Simulation summary

HSE06 gives a regular As-As bond near the Al$_2$O$_3$/As-terminated In$_{0.5}$Ga$_{0.5}$As(001) interface (1.2 Å into the In0.5Ga0.5As from interface 1, the upper As-terminated (001) face of In0.5Ga0.5As against Al2O3, at a site bonded to 1 As + 1 Ga + 1 In) (remark: one site in one model; this method missed its lab check) an isotropic part of the 75As hyperfine tensor at the atom with the largest spin, charge state +1 of 99.3 MHz.